r2SCAN predicts that a neutral V_Mg center (14-fold site) in Mg4PdAg2Sn [R-3m, rhombohedral] (32-atom cell, from the pure elements) (remark: doubtful) has a formation enthalpy of 1.0 eV.
r2SCAN+SOC gives an In_Ti center in Ti4O5 [I4/m, tetragonal] (1 in 16) (remark: doubtful: it includes the strain energy of another functional's geometry) a substitution energy of 4.8 eV.
SOGGA predicts that an YbZnSn(10-10) slab [P6_3mc, hexagonal] (11.9 Å film) (remark: doubtful: it includes the strain energy of another functional's geometry) has a surface energy γ of 1.5 J/m^2.
optB88-vdW gives a Pt2AgGa2(1 0 0) slab [P4/mbm, tetragonal] (7.4 Å film) a calculated bandgap of 0.0 eV.
r2SCAN+D3(BJ) predicts that HgGaTeI [P3m1, trigonal] (remark: doubtful) has an electron band mass of 0.14 mₑ.
HSE06 predicts that K2CuNbSe4 [Fddd, orthorhombic] has an E_f of -1.1 eV/atom.
PBEsol gives MgAlInTe4 [Ama2, orthorhombic] an E_f of -0.4 eV/atom.
LDA predicts that CrZn7Ir [Imm2, orthorhombic] has an electronic density of states near the Fermi level (within about 0.4 eV) of 0.455 states/eV per atom, a spin polarization P close to the Fermi level of 2.54 % and a maximum spin magnetic moment on a single atom of 2.838 μ_B.
HSE06 predicts that a neutral N_i center in VNi2Ga [P6_3/mmc, hexagonal] (32-atom cell) has an electronic density of states near the Fermi level (within about 0.4 eV) of 0.406 states/eV per atom.
PBEsol predicts that MgHg2Te3 [Cc, monoclinic] (remark: doubtful: the gap is so narrow that the bands may be inverted) has a harmonic average of the effective mass of holes over crystal directions of 0.075 mₑ.
HSE06 predicts that Ag4Cu [R-3m, rhombohedral] has a calculated bandgap of 0.0 eV.
PET-OMAD-S (machine-learned potential) predicts that an Y3AsS2(10-10) slab [P-3m1, trigonal] (6.8 Å film) has a surface energy γ of 1.3 J/m^2.
r2SCAN+D3(BJ) predicts that a neutral Br_Cl center in RbBrCl2 [R-3m, rhombohedral] (48-atom cell, from the pure elements) (remark: doubtful: it includes the strain energy of another functional's geometry) has a formation enthalpy of 0.2 eV.
PBEsol predicts that a neutral V_Sr center in SrPt4Ga2 [P4_2/mnm, tetragonal] (28-atom cell, from the pure elements) has a formation enthalpy of 3.1 eV.
LDA predicts that a V2Al3(0 0 1) slab [P4_132, cubic] (11.6 Å film) has an electronic density of states near the Fermi level (within about 0.2 eV) of 0.869 states/eV per atom.
r2SCAN-L predicts that B substituting for C (site 1 of 3) in Nb2V2C3 [R3m] (1 in 12) has an electronic density of states near the Fermi level (within about 0.4 eV) of 0.604 states/eV per atom.
HSE06 predicts that a SrAg5In(1 0 0) slab [I-4m2, tetragonal] (10.8 Å film) (remark: doubtful) has an electronic density of states near the Fermi level (within about 0.2 eV) of 0.275 states/eV per atom.
r2SCAN gives a Pb_In center in SrLa2InN [P2/m, monoclinic] (1 in 6) a length of lattice vector a of 5.135 Å, a lattice parameter b of 5.134 Å, a lattice parameter c of 5.251 Å, an average nearest-neighbor distance at the 12-coordinate dopant site of 3.672 Å and a change in average atomic volume of -0.099 %.
TM gives MgRh3In2 [P4/mmm, tetragonal] an electronic density of states near the Fermi level (within about 0.2 eV) of 0.250 states/eV per atom.
sX-LDA gives a Mg2Cd2S3Te(11-20) slab [P3m1, trigonal] (8.4 Å film) a calculated bandgap of 2.2 eV.
r2SCAN+SOC gives a Cl_C center (site 2 of 2) in Ta5Ga2C3 [R-3m, rhombohedral] (11.1% Cl) an electronic density of states near the Fermi level (within about 0.4 eV) of 0.378 states/eV per atom.
HSE06 gives a Sc4GeO8(1 0 0) slab [C2/m, monoclinic] (10.1 Å film) a nearest-neighbor distance averaged over all atoms of 1.930 Å, a film thickness (nucleus to nucleus) of 7.734 Å and a closest atom–atom distance of 1.737 Å.
r2SCAN predicts that Ni substituting for Co (next to 12 Co) in Co3Zn [P-6m2] (8.33% Ni) has a length of lattice vector a of 2.518 Å, a lattice parameter c of 8.232 Å, an average nearest-neighbor distance at the 12-coordinate dopant site of 2.481 Å and a change in average atomic volume of -0.369 %.
r2SCAN+rVV10+SOC gives the (11-20) surface of ZnInF6 [R-3] (13.2 Å film) (remark: doubtful: it includes the strain energy of another functional's geometry) a surface energy γ of 0.7 J/m^2.